Simulation summary

Q: What does rev-vdW-DF2 give for the reaction Ru(tmm)(CO)3* → Ru(CH2C(CH)CH2)(CO)3* + H* on Ru(0001) precovered with 10.1 H per nm² (1.59 nm² cell, tmm: trimethylenemethane) (remark: this method missed its lab check on clean surfaces' barriers; the search may have missed a lower arrangement of the layer)?
A: The transition-state energy referenced to the vapor-phase reactant is -2.50 eV and the transition-state destabilisation relative to the clean surface, both energies referenced to the gas (positive = less stable) is 0.53 eV.

Q: What does RPBE//rev-vdW-DF2 give for AlH₂I(a) → AlHI(a) + H(a) on the Mo(110) facet?
A: The transition-state energy referenced to the vapor-phase reactant is -2.76 eV.